Relaxed structures from a DFT study of these cases:
- W on Zn's site with added H near the interface of amorphous HfO2 on amorphous InGaZn4O7
- W on Zn's site near the interface of amorphous HfO2 on amorphous InGaZn4O7

They can include metastable forms and reference structures, such as a clean host or a free molecule. Learned potentials proposed many of the starting structures, and made any amorphous part.

A periodic cell (Ga11HHf40In11O157WZn43, charge +5), relaxed in r2SCAN:
264
Lattice="11 0 0 0 11 0 0 0 26.5684" pbc="T T T"
O 4.413 8.475 0.157
O 2.982 6.341 0.627
O 10.972 7.063 0.569
In 1.446 2.499 0.871
O 9.732 9.446 0.867
O 6.732 8.915 1.034
Zn 0.147 10.751 1.098
Zn 7.341 7.078 1.158
O 1.915 9.916 1.204
O 6.184 5.521 1.309
Zn 5.888 1.749 1.532
O 1.253 4.446 1.498
Zn 2.879 8.286 1.455
In 7.993 10.445 1.635
O 5.165 10.934 1.554
O 10.84 1.524 2.018
Zn 4.437 5.947 2.014
Zn 3.297 0.003 2.136
O 7.807 1.41 2.237
Zn 10.171 7.863 2.212
O 2.607 1.8 2.465
O 5.376 3.237 2.605
Zn 5.505 9.095 2.648
O 8.883 4.11 2.674
Zn 6.917 4.344 2.709
Ga 9.279 2.346 2.759
O 8.418 7.242 2.806
O 4.186 7.746 2.892
Zn 1.456 5.16 3.238
O 3.436 5.371 3.616
O 7.015 9.96 3.634
Zn 0.957 1.811 3.722
In 3.698 3.173 3.747
O 0.093 6.496 3.667
O 10.24 9.164 3.908
O 3.95 10.53 3.998
In 9.022 5.691 4.136
O 1.685 3.484 4.43
Zn 5.728 0.196 4.457
O 9.921 1.874 4.497
Zn 8.187 8.685 4.477
O 7.067 4.885 4.625
Ga 3.548 6.998 4.642
O 2.157 8.359 4.576
Zn 10.109 10.944 4.668
Ga 0.381 7.948 4.784
O 4.996 2.024 5.045
O 1.234 0.286 5.1
Ga 2.705 10.024 5.193
Zn 6.322 3.356 5.433
O 8.234 7.201 5.694
O 4.992 7.393 5.748
Zn 0.998 4.654 5.878
O 10.006 4.959 5.892
O 8.836 10.435 6.048
Zn 9.512 3.055 6.086
O 2.325 6.075 6.147
Zn 6.478 6.156 6.066
O 5.932 10.819 6.48
Ga 1.138 1.337 6.647
O 0.073 7.968 6.604
O 7.707 2.435 6.718
Zn 4.613 1.343 6.797
O 5.321 4.505 6.847
Ga 7.635 0.525 6.906
O 0.396 2.974 6.917
Zn 5.264 8.948 6.862
O 3.21 9.5 6.937
In 9.416 6.564 7.333
Zn 10.094 9.597 7.269
O 2.802 1.149 7.422
Zn 3.668 5.31 7.362
Zn 1.927 7.707 7.498
O 0.145 0.22 7.763
O 7.572 5.589 8.039
In 6.557 3.688 8.369
O 5.143 2.083 8.542
Ga 2.605 10.522 8.513
O 3.381 6.86 8.627
O 6.104 8.344 8.644
O 7.736 0.295 8.721
Zn 0.572 3.959 8.658
O 9.272 8.446 8.666
O 10.657 5.671 8.79
O 2.529 4.16 8.912
O 1.549 9.061 9.017
Zn 3.26 2.396 9.264
Ga 0.236 0.984 9.449
Zn 5.754 0.551 9.487
Zn 4.267 8.358 9.492
O 10.608 2.651 9.734
In 6.719 6.47 9.719
O 4.17 10.315 9.67
In 7.636 9.394 9.805
O 2.029 0.844 9.881
O 5.257 5.012 10.139
In 10.796 8.94 10.124
O 7.264 3.173 10.331
In 3.217 5.62 10.322
Zn 8.264 1.428 10.381
Ga 10.244 5.974 10.533
O 10.183 10.971 10.517
O 6.864 0.068 11.016
O 8.427 6.083 11.054
O 3.98 2.18 11.202
O 0.453 7.231 11.16
Zn 5.543 3.411 11.345
O 3.639 7.586 11.331
O 6.508 7.911 11.265
O 9.02 8.915 11.394
In 3.415 0.113 11.574
Zn 8.481 4.125 11.626
Zn 10.839 2.7 11.655
O 10.53 4.629 11.75
O 9.018 2.121 12.136
Zn 1.934 8.153 12.064
O 2.493 4.949 12.193
O 1.775 10.027 12.266
Zn 9.494 10.605 12.269
Ga 5.089 8.044 12.395
Zn 2.724 2.958 12.477
Zn 8.12 7.613 12.465
O 4.919 9.829 12.844
Zn 6.446 0.066 12.855
O 1.02 2.078 12.989
Zn 0.753 5.451 13.003
O 5.038 3.934 13.208
O 8.094 4.233 13.589
O 8.324 0.111 13.7
O 3.49 0.849 13.722
O 5.282 6.728 13.71
Zn 1.474 0.051 13.836
O 6.442 1.817 13.788
Zn 3.657 5.297 13.754
O 1.321 7.27 13.818
O 10.325 9.468 13.793
Ga 8.309 2.07 13.863
Zn 6.383 5.045 13.985
O 7.426 8.463 14.171
O 9.629 6.818 14.405
O 2.84 3.267 14.548
O 0.041 4.602 14.628
Hf 4.709 2.343 14.701
W 10.908 8.063 14.725
Zn 4.204 10.35 14.714
Hf 0.862 2.766 14.96
O 9.614 2.536 15.226
Hf 9.1 4.792 15.218
Hf 8.287 9.914 15.316
O 4.162 8.57 15.359
O 1.467 9.294 15.406
O 0.846 0.794 15.506
O 3.121 5.813 15.524
Hf 6.006 7.658 15.498
O 7.185 5.943 15.672
O 4.914 0.745 16.065
O 5.042 3.816 16.105
Hf 2.536 7.631 16.156
O 7.752 0.644 16.264
O 9.839 8.972 16.263
O 7.86 3.704 16.428
O 0.537 7.194 16.395
O 6.674 9.355 16.464
O 1.541 3.418 16.802
Hf 3.285 4.485 17.058
Hf 1.107 10.547 17.126
H 10.744 5.273 17.165
O 9.847 5.616 17.327
O 5.294 6.814 17.256
Hf 8.746 2.079 17.363
Hf 6.085 0.104 17.54
Hf 6.527 4.872 17.494
O 2.621 8.855 17.783
O 10.457 0.728 17.907
Hf 10.214 7.656 17.938
O 2.182 0.873 17.988
O 2.807 6.222 18.079
O 10.154 3.244 18.254
O 4.861 4.356 18.526
Hf 0.984 2.362 18.566
Hf 4.204 7.794 18.676
O 8.649 8.641 18.733
O 0.153 9.396 18.677
O 5.047 9.751 18.705
O 7.808 0.618 18.769
O 7.6 3.274 18.771
O 7.718 5.997 18.762
O 5.262 1.463 19.086
O 2.456 3.751 19.105
Hf 9.139 4.667 19.449
O 0.479 6.989 19.398
Hf 9.496 10.558 19.589
O 5.714 7.37 19.945
Hf 4.299 3.159 20.085
Hf 1.824 5.509 20.134
Hf 7.744 7.676 20.318
O 0.093 4.418 20.354
Hf 1.217 8.749 20.374
O 2.561 10.239 20.423
Hf 4.505 10.904 20.35
O 0.906 1.813 20.479
O 3.01 7.462 20.455
Hf 7.351 1.98 20.577
O 9.257 1.214 20.751
O 9.081 6.34 20.925
O 8.686 3.635 21.048
O 5.947 3.429 21.124
O 8.694 9.397 21.092
O 0.075 10.325 21.055
O 6.341 0.295 21.223
O 3.557 1.526 21.18
O 3.507 4.797 21.208
Hf 10.46 2.727 21.634
Hf 4.83 7.389 21.793
O 4.692 9.46 21.843
Hf 1.792 0.57 21.918
O 0.105 7.984 22.058
O 1.373 5.856 22.232
O 6.819 8.107 22.201
O 5.903 5.883 22.59
Hf 10.062 6.055 22.747
O 7.479 2.213 22.758
O 1.614 3.059 22.796
Hf 9.969 9.779 22.805
O 10.944 1.061 22.91
Hf 6.392 10.109 22.885
O 1.856 9.641 23.013
Hf 6.536 4.002 23.084
Hf 2.839 4.515 23.134
O 10.345 4.031 23.19
O 3.601 7.175 23.349
Hf 1.615 7.634 23.501
O 8.273 10.667 23.518
O 4.587 3.456 23.649
O 8.25 5.391 23.584
O 9.055 7.948 23.629
O 2.397 0.927 23.881
Hf 7.138 7.067 24.121
O 5.701 0.502 24.226
Hf 0.59 2.313 24.547
O 5.976 8.784 24.538
O 0.038 6.645 24.557
Hf 7.78 1.37 24.681
O 10.854 9.58 24.684
O 2.438 5.604 24.801
Hf 4.091 1.854 24.941
Zn 9.201 3.996 24.939
O 9.598 1.956 24.997
O 7.254 3.44 25.031
Hf 1.93 10.333 25.145
O 5.66 5.975 25.195
O 2.206 8.301 25.311
Hf 3.963 7.021 25.491
O 2.426 2.902 25.568
Hf 9.915 8.075 25.706
O 0.021 3.974 25.765
O 3.722 10.991 25.834
O 8.171 7.145 25.923
O 0.845 0.832 26.069
Hf 5.559 10.067 26.201
O 7.329 0.202 26.278
Zn 5.987 4.324 26.327
O 5.176 2.533 26.418
Hf 1.114 5.578 26.414

A periodic cell (Ga11HHf40In11O157WZn43, charge +4, net moment 1 μB), relaxed in r2SCAN:
264
Lattice="11 0 0 0 11 0 0 0 26.5684" pbc="T T T"
O 4.402 8.474 0.177
O 2.97 6.348 0.64
O 10.958 7.054 0.563
In 1.458 2.475 0.869
O 9.732 9.441 0.859
O 6.73 8.913 1.032
Zn 0.163 10.733 1.096
Zn 7.343 7.075 1.154
O 6.188 5.512 1.308
O 1.902 9.899 1.33
Zn 5.888 1.745 1.519
O 1.25 4.427 1.492
Zn 2.876 8.276 1.483
In 7.996 10.445 1.619
O 5.159 10.931 1.556
O 10.85 1.516 2.018
Zn 4.444 5.95 2.015
O 7.816 1.408 2.227
Zn 10.177 7.865 2.21
Zn 3.302 10.994 2.174
O 2.62 1.799 2.474
O 5.39 3.225 2.61
O 8.89 4.101 2.687
Zn 6.924 4.341 2.716
Zn 5.517 9.095 2.652
Ga 9.289 2.336 2.76
O 8.425 7.234 2.803
O 4.209 7.738 2.914
Zn 1.47 5.152 3.227
O 3.449 5.365 3.619
O 7.034 9.96 3.635
Zn 0.967 1.803 3.724
O 0.109 6.49 3.669
In 3.715 3.168 3.755
O 10.251 9.155 3.913
O 3.976 10.525 4.026
In 9.032 5.69 4.141
O 1.696 3.481 4.426
Zn 5.754 0.189 4.476
O 9.933 1.86 4.499
Zn 8.203 8.687 4.487
O 7.075 4.883 4.634
O 2.175 8.351 4.594
Ga 3.569 6.988 4.661
Zn 10.125 10.93 4.689
Ga 0.396 7.942 4.789
O 1.249 0.275 5.106
O 5.017 2.019 5.056
Ga 2.723 10.014 5.21
Zn 6.348 3.348 5.455
O 8.258 7.2 5.701
O 5.011 7.382 5.777
Zn 1.009 4.655 5.869
O 10.017 4.953 5.895
Zn 9.526 3.047 6.093
Zn 6.504 6.147 6.095
O 8.859 10.413 6.073
O 2.344 6.067 6.151
O 5.954 10.805 6.497
O 0.086 7.963 6.61
Ga 1.154 1.329 6.651
O 7.728 2.42 6.728
Zn 4.635 1.335 6.809
Ga 7.66 0.511 6.93
O 0.418 2.97 6.905
O 5.329 4.491 6.856
Zn 5.286 8.936 6.898
O 3.23 9.492 6.954
In 9.437 6.563 7.346
Zn 10.114 9.586 7.322
O 2.818 1.14 7.423
Zn 3.679 5.304 7.375
Zn 1.931 7.704 7.515
O 0.143 0.232 7.767
O 7.578 5.603 8.03
In 6.543 3.702 8.402
Ga 2.62 10.521 8.524
O 5.162 2.061 8.557
Zn 0.63 3.951 8.639
O 3.394 6.873 8.633
O 7.754 0.273 8.742
O 6.137 8.353 8.706
O 9.328 8.434 8.731
O 10.721 5.665 8.768
O 2.579 4.16 8.902
O 1.544 9.073 9.015
Zn 3.287 2.388 9.277
Zn 5.784 0.513 9.487
Ga 0.236 0.989 9.455
Zn 4.293 8.361 9.517
O 10.644 2.673 9.721
O 4.176 10.319 9.681
In 6.771 6.477 9.752
O 2.033 0.847 9.883
In 7.702 9.374 9.887
O 5.291 5.016 10.124
In 10.862 8.959 10.222
O 7.258 3.18 10.344
In 3.256 5.632 10.325
Zn 8.251 1.442 10.396
Ga 10.304 5.945 10.511
O 10.17 10.998 10.533
O 6.89 0.052 11.036
O 8.498 6.051 11
O 3.976 2.188 11.218
O 0.526 7.19 11.176
O 3.727 7.596 11.345
Zn 5.55 3.415 11.374
O 6.643 7.869 11.354
O 9.102 8.91 11.473
In 3.405 0.113 11.588
Zn 10.828 2.705 11.641
Zn 8.485 4.159 11.669
O 10.572 4.631 11.789
O 9.001 2.184 12.125
Zn 2.031 8.125 12.132
O 2.505 4.971 12.167
O 1.734 10.001 12.213
Zn 9.472 10.662 12.299
Zn 2.675 2.983 12.438
Ga 5.186 8.058 12.422
Zn 8.327 7.535 12.587
O 4.934 9.85 12.826
Zn 6.456 0.103 12.878
Zn 0.753 5.612 12.919
O 0.988 2.064 12.978
O 5.041 3.99 13.209
O 8.117 4.264 13.647
O 8.303 0.227 13.71
O 3.446 0.824 13.726
O 6.406 1.883 13.741
Zn 3.638 5.296 13.77
O 5.287 6.756 13.76
O 1.417 7.255 13.844
Ga 8.283 2.204 13.865
O 10.196 9.61 13.911
Zn 1.484 10.966 13.851
Zn 6.408 5.088 13.967
O 9.59 6.788 14.162
O 7.403 8.547 14.196
O 2.815 3.271 14.452
Hf 4.679 2.376 14.675
W 10.909 8.143 14.679
Zn 4.241 10.376 14.712
O 0.221 4.763 14.817
Hf 0.857 2.676 14.95
O 9.693 2.685 15.173
O 1.52 9.343 15.346
Hf 8.335 9.966 15.3
Hf 9.098 4.96 15.369
H 0.761 5.344 15.383
O 4.209 8.608 15.369
O 0.826 0.775 15.509
O 3.035 5.774 15.543
Hf 6.045 7.705 15.536
O 7.17 5.97 15.697
O 4.93 0.774 16.038
O 4.994 3.821 16.096
Hf 2.548 7.658 16.053
O 7.762 0.701 16.239
O 0.56 7.165 16.308
O 9.857 8.992 16.291
O 7.821 3.698 16.382
O 6.728 9.383 16.523
O 1.624 3.307 16.761
Hf 3.276 4.475 17.105
Hf 1.079 10.49 17.134
O 5.24 6.807 17.249
O 9.541 5.771 17.282
Hf 8.744 2.103 17.354
Hf 6.085 0.11 17.524
Hf 6.506 4.856 17.499
O 2.561 8.82 17.735
Hf 10.221 7.56 17.845
O 10.434 0.749 17.898
O 2.149 0.816 17.995
O 10.17 3.304 18.186
O 2.797 6.178 18.153
Hf 0.958 2.333 18.531
O 4.854 4.312 18.53
O 7.603 3.237 18.73
Hf 4.148 7.792 18.66
O 8.659 8.548 18.74
O 0.132 9.412 18.69
O 4.981 9.774 18.664
O 7.794 0.586 18.751
O 7.516 5.901 18.937
O 5.261 1.464 19.099
O 2.43 3.723 19.101
Hf 9.136 4.697 19.395
O 0.47 6.973 19.378
Hf 9.47 10.513 19.565
O 5.66 7.443 19.938
Hf 4.275 3.145 20.094
Hf 1.803 5.503 20.107
Hf 7.714 7.636 20.296
Hf 4.484 10.891 20.335
O 0.07 4.419 20.363
Hf 1.178 8.735 20.353
O 2.536 10.224 20.411
O 0.885 1.814 20.462
Hf 7.338 1.965 20.544
O 2.974 7.471 20.462
O 9.238 1.194 20.724
O 9.093 6.335 20.913
O 8.67 3.626 20.985
O 5.934 3.409 21.121
O 8.662 9.389 21.086
O 0.048 10.316 21.06
O 6.322 0.285 21.218
O 3.53 1.51 21.168
O 3.494 4.801 21.195
Hf 10.424 2.724 21.601
Hf 4.8 7.395 21.783
Hf 1.762 0.56 21.887
O 4.66 9.465 21.854
O 0.086 7.979 22.055
O 1.354 5.859 22.237
O 6.791 8.101 22.205
O 5.877 5.878 22.578
O 7.49 2.214 22.743
Hf 10.055 6.041 22.72
O 1.613 3.088 22.809
Hf 9.932 9.763 22.783
O 10.933 1.074 22.899
Hf 6.369 10.102 22.875
O 1.845 9.641 23.008
Hf 6.525 3.995 23.062
Hf 2.838 4.538 23.125
O 10.316 4.014 23.174
O 3.577 7.162 23.347
Hf 1.592 7.631 23.494
O 8.25 10.659 23.518
O 4.578 3.452 23.644
O 8.23 5.385 23.567
O 9.036 7.937 23.618
O 2.395 0.935 23.848
Hf 7.117 7.06 24.106
O 5.684 0.504 24.221
Hf 0.577 2.322 24.53
O 5.949 8.779 24.543
O 0.026 6.64 24.551
Hf 7.77 1.366 24.667
O 10.839 9.566 24.663
O 2.433 5.6 24.817
Hf 4.079 1.849 24.929
Zn 9.182 3.993 24.92
O 9.585 1.952 24.997
O 7.236 3.435 25.019
Hf 1.912 10.338 25.08
O 5.64 5.979 25.196
O 2.2 8.314 25.303
Hf 3.945 7.031 25.494
O 2.411 2.886 25.572
O 0.004 3.979 25.749
Hf 9.904 8.064 25.692
O 3.696 10.979 25.823
O 8.157 7.14 25.912
O 0.84 0.814 26.054
Hf 5.538 10.065 26.199
O 7.308 0.205 26.273
Zn 5.972 4.323 26.315
O 5.157 2.532 26.416
Hf 1.101 5.567 26.414

A periodic cell (Ga11HHf40In11O157WZn43, charge +5), relaxed in r2SCAN:
264
Lattice="11 0 0 0 11 0 0 0 26.5684" pbc="T T T"
O 4.363 8.527 0.142
O 2.923 6.402 0.617
O 10.906 7.11 0.58
In 1.401 2.575 0.793
O 9.68 9.503 0.877
O 6.693 8.965 1.018
Zn 7.304 7.126 1.144
Zn 0.095 10.816 1.084
O 1.844 9.97 1.245
O 6.133 5.574 1.286
Zn 2.808 8.34 1.414
Zn 5.85 1.788 1.473
O 1.246 4.499 1.461
In 7.947 10.5 1.628
O 5.113 10.978 1.551
O 10.806 1.59 1.994
Zn 4.392 6.023 1.983
Zn 3.244 0.06 2.118
Zn 10.135 7.944 2.209
O 7.753 1.453 2.277
O 2.566 1.875 2.398
O 5.361 3.28 2.558
O 8.866 4.152 2.647
Zn 5.468 9.154 2.63
Ga 9.248 2.384 2.748
Zn 6.898 4.393 2.667
O 8.386 7.29 2.801
O 4.133 7.821 2.857
Zn 1.43 5.216 3.198
O 3.406 5.441 3.608
O 6.986 9.997 3.632
Zn 0.937 1.869 3.687
In 3.675 3.236 3.681
O 0.084 6.55 3.66
O 10.22 9.209 3.907
O 3.928 10.623 3.993
In 9.023 5.73 4.103
Zn 5.723 0.314 4.378
O 1.673 3.545 4.393
O 9.913 1.914 4.487
Zn 8.177 8.727 4.473
O 7.06 4.939 4.578
Ga 3.538 7.077 4.597
O 2.133 8.408 4.592
Zn 10.115 10.984 4.684
Ga 0.356 7.999 4.786
O 4.973 2.135 5.017
O 1.222 0.341 5.105
Ga 2.696 10.079 5.183
Zn 6.318 3.436 5.431
O 8.241 7.231 5.696
O 5.002 7.469 5.65
Zn 1.04 4.714 5.855
O 10.04 5.008 5.857
Zn 6.477 6.239 5.981
Zn 9.544 3.112 6.063
O 8.869 10.442 6.076
O 2.354 6.135 6.237
O 5.969 10.944 6.404
O 0.048 8.002 6.608
Ga 1.132 1.379 6.659
Zn 4.599 1.399 6.743
O 7.734 2.496 6.691
Zn 5.364 9.066 6.653
Ga 7.681 0.586 6.876
O 0.432 3.039 6.895
O 5.412 4.646 6.879
O 3.268 9.538 6.899
In 9.471 6.581 7.302
Zn 10.122 9.629 7.348
O 2.806 1.175 7.422
Zn 3.713 5.35 7.413
Zn 1.954 7.724 7.53
O 0.091 0.318 7.785
O 7.755 5.518 8.087
O 6.368 8.388 8.261
In 6.632 3.691 8.357
O 5.167 2.14 8.482
Ga 2.67 10.516 8.482
Zn 0.667 4.048 8.606
O 7.793 0.372 8.698
O 10.754 5.757 8.79
O 3.461 6.944 8.787
O 2.632 4.192 8.86
O 9.383 8.531 8.855
O 1.519 9.121 8.921
Zn 3.289 2.393 9.243
Zn 4.632 8.389 9.256
Zn 5.798 0.618 9.408
Ga 0.293 1.019 9.478
In 6.769 6.468 9.604
O 4.261 10.293 9.569
O 10.798 2.731 9.732
In 7.632 9.435 9.722
O 2.091 0.813 9.89
O 5.322 4.995 10.109
In 10.931 9.094 10.264
O 7.303 3.2 10.357
In 3.298 5.571 10.372
Zn 8.251 1.438 10.451
Ga 10.254 6.11 10.498
O 10.229 0.023 10.628
O 6.026 8.052 10.74
O 6.843 0.091 10.95
O 8.404 6.195 11.009
O 4.056 2.121 11.175
O 0.403 7.363 11.232
Zn 5.569 3.414 11.345
In 3.594 10.995 11.516
Zn 10.939 2.989 11.602
O 8.735 8.902 11.61
Zn 8.457 4.232 11.663
O 10.441 4.808 11.782
O 2.269 4.647 12.021
O 9.113 2.256 12.098
O 3.694 6.951 12.131
O 1.911 9.875 12.115
Zn 2.057 7.99 12.167
H 8.692 9.681 12.192
Zn 2.629 2.699 12.354
Ga 5.228 7.971 12.39
Zn 10.265 0.522 12.507
Zn 8.242 7.346 12.661
Zn 6.605 0.041 12.836
O 5.096 9.77 12.785
O 0.81 1.815 12.914
Zn 0.708 5.366 13.119
O 5.083 4.038 13.199
O 8.51 0.159 13.406
O 6.437 7.037 13.448
Zn 3.535 5.221 13.47
O 3.575 0.685 13.632
O 8.203 4.228 13.683
O 10.52 9.638 13.713
O 6.468 1.809 13.757
Ga 8.304 2.285 13.832
O 1.296 7.139 13.838
Zn 1.759 10.813 13.85
Zn 6.468 5.06 13.995
O 2.772 3.049 14.306
O 9.594 6.975 14.262
Hf 4.701 2.297 14.655
O 10.926 4.383 14.653
W 10.955 8.183 14.684
Zn 4.421 10.216 14.692
O 7.664 9.078 14.928
Hf 0.895 2.602 14.972
O 4.363 8.276 14.994
O 9.582 1.855 15.224
O 1.646 9.23 15.158
O 3.154 5.639 15.288
Hf 8.885 10.551 15.258
O 1.015 0.66 15.49
Hf 9.197 5.079 15.476
Hf 6.295 7.77 15.543
O 7.297 5.954 15.647
Hf 2.637 7.494 15.89
O 4.849 0.698 16.007
O 5.015 3.719 16.075
O 10.176 9.158 16.224
O 8.034 3.691 16.335
O 0.602 7.195 16.272
O 7.585 0.553 16.353
O 1.695 3.31 16.709
O 5.956 9.135 17.047
Hf 3.32 4.572 17.053
O 5.464 6.634 17.1
Hf 1.298 10.433 17.123
O 9.617 5.848 17.349
Hf 8.738 2.026 17.383
O 2.825 9.002 17.391
Hf 6.535 4.824 17.461
Hf 5.933 0.14 17.638
O 2.995 6.478 17.725
O 10.359 0.713 17.855
Hf 10.364 7.633 17.889
O 2.137 0.873 18.061
O 10.156 3.302 18.18
Hf 4.542 8.062 18.242
Hf 0.971 2.414 18.532
O 4.826 4.373 18.497
O 7.565 3.245 18.678
O 8.754 8.577 18.703
O 0.294 9.43 18.693
O 7.72 0.574 18.797
O 7.496 5.909 18.899
O 4.806 10.002 18.918
O 2.355 3.927 19.077
O 5.234 1.564 19.185
Hf 9.103 4.73 19.386
O 0.525 6.979 19.392
Hf 9.487 10.555 19.566
O 5.622 7.558 19.853
Hf 4.23 3.246 20.105
Hf 1.713 5.529 20.34
Hf 7.699 7.69 20.271
O 0.769 1.858 20.428
O 10.969 4.476 20.449
Hf 4.41 0.018 20.535
Hf 7.269 2 20.53
Hf 1.197 8.761 20.463
O 2.476 10.304 20.533
O 9.178 1.234 20.697
O 2.815 7.429 20.654
O 9.04 6.374 20.908
O 8.591 3.665 20.958
O 5.893 3.475 21.112
O 8.599 9.43 21.07
O 10.977 10.339 21.072
O 3.405 1.67 21.192
O 6.278 0.373 21.319
O 3.399 4.75 21.334
Hf 10.315 2.753 21.617
Hf 4.704 7.421 21.717
Hf 1.646 0.657 21.909
O 4.631 9.495 21.916
O 0.051 7.945 22.07
O 6.753 8.102 22.169
O 1.273 5.772 22.369
O 5.79 5.911 22.538
O 7.478 2.287 22.746
O 1.441 2.992 22.718
Hf 9.987 6.058 22.745
Hf 9.913 9.789 22.817
O 10.798 1.06 22.919
Hf 6.387 10.077 22.874
O 1.685 9.647 23.034
Hf 6.47 4.045 23.054
O 10.218 4.007 23.23
Hf 2.723 4.369 23.263
O 3.607 7.346 23.396
Hf 1.588 7.611 23.508
O 8.235 10.7 23.534
O 4.546 3.424 23.62
O 8.162 5.416 23.55
O 8.991 7.967 23.62
O 2.343 0.92 23.845
Hf 7.059 7.083 24.084
O 5.655 0.518 24.226
Hf 0.453 2.339 24.516
O 10.963 6.668 24.576
O 5.989 8.825 24.565
Hf 7.713 1.406 24.657
O 10.733 9.659 24.736
O 2.394 5.695 24.777
Hf 4.043 1.822 24.895
O 7.173 3.472 25.036
Zn 9.109 4.027 24.984
O 9.512 1.985 25.079
Hf 1.835 10.347 25.105
O 5.592 5.99 25.165
O 2.362 3.032 25.325
O 2.097 8.325 25.334
Hf 3.928 7.075 25.474
Hf 9.841 8.102 25.702
O 10.968 4.015 25.777
O 3.645 10.995 25.818
O 8.107 7.152 25.903
O 0.833 0.915 26.06
Hf 5.51 10.113 26.184
O 7.245 0.299 26.305
Zn 5.897 4.349 26.315
O 5.033 2.575 26.406
Hf 1.056 5.656 26.39
